First-principles data

ωB97M-V//ωB97X-D3(BJ) gives gaseous AsO(OH)2⁺ (cation of: dihydroxooxoarsenic) a multiplicity of the most stable spin state of 1. rev-vdW-DF2 predicts that a single nickel solute atom on a substitutional site 2.3 Å below the (111) surface of platinum (remark: this method missed its lab check on pure metals; magnetic, but relaxed without spin; reference state: magnetic, but relaxed without spin) has a segregation energy relative to the equivalent site 4.6 Å below the surface (negative if this site is favored) of -0.03 eV.